r2SCAN+U predicts that Cs2V4O9 (#84) has a rms displacement along one axis at 0 K (Cs) of 0.049 Å, a rms displacement along one axis at 0 K (V) of 0.040 Å and a rms displacement along one axis at 0 K (O) of 0.064 Å.
r²SCAN gives Nb5Ge3B (#193) a rms displacement along one axis at 0 K (Nb) of 0.033 Å, a rms displacement along one axis at 0 K (Ge) of 0.036 Å and a rms displacement along one axis at 0 K (B) of 0.057 Å.